Calculated properties

compound & symmetry & system & theory & result \\
\hline
MnFeHfSi2(100) surface & I-4m2 & 3.7 Å thick & GGA-PBEsol & surface energy per unit area 2.43 J/m^2 \\
Ta4PtNi & - & (101) film, about 8 Å thick, with Cu for the outermost Ni & r²SCAN & electron work function 4.45 eV \\
SrB2PtO6 & R-3 & - & GGA-PBEsol & incompressibility 126 GPa \\
RbAlS2(110) surface & Ama2 & 5.2 Å thick & GGA-PBEsol & E_vac − E_CBM 2.53 eV \\